Formula, Space group, System, Method, Remark, Work function [eV], measured
GaSn2Sb (110), I-42d, 4.5 Å film, DFT-PBEsol, -, 4.3, -
IrIn2, Fm-3m, "(110) surface, 8.9 Å film", DFT (LDA), -, 4.6, -
Nb5Sn (100), Cmmm, 4.6 Å film, DFT (r2SCAN), -, 4.5, -
WSi2C3 (100), Imm2, 7.6 Å film, hybrid DFT (HSE06), -, 4.7, -
CaCu2Al2 (100), I4/mmm, 4.1 Å film, DFT (r2SCAN), -, 3.6, -
Ti5TaN6 (010), C2/m, 13.5 Å film, DFT-PBEsol, -, 3.3, -
CrB-type NbB (100), -, 8.2 Å film, r2SCAN+D3(BJ)-ATM, -, 4.0, NbB (Cmcm): work function 3.61 eV (298 K)
ordered Ta2Ga0.5Al0.5C (11-20), P-6m2, 6.2 Å film, DFT (r2SCAN), -, 3.8, -
Ag3CuAl2, -, "(110)-oriented slab, about 9 Å thick (on the ordered crystal's own axes), with Au for the outermost Ag", DFT-PBEsol, -, 4.6, -
Co4AgSe8, F-43m, "(001) surface, 10.0 Å film", DFT (r2SCAN), -, 5.5, -
Co3Si (111), Pm-3m, 11.9 Å film, DFT-PBEsol, -, 5.0, -
BiInSb2Te6, -, "Br replacing Te (Br_Te) (next to 1 In and 2 Sb) in a sheet, 1 in 12", DFT-PBEsol, doubtful, 4.4, -